GGA-PBEsol run on TiNbRh6Tl4 [Cmmm] finished: min. optical phonon freq. at Γ (imag. as negative) = 46.14 1/cm
r²SCAN run on BiCN2F [Cmcm] finished: min. optical phonon freq. at Γ (imag. as negative) = -36.30 1/cm
MACE-MPA-0 (machine-learned potential) run on scheelite lutetium niobate finished: min. optical phonon freq. at Γ (imag. as negative) = 101.7 1/cm
PET-OMat-S (machine-learned potential) run on Ta3WS6 [R3] finished: min. optical phonon freq. at Γ (imag. as negative) = 71.43 1/cm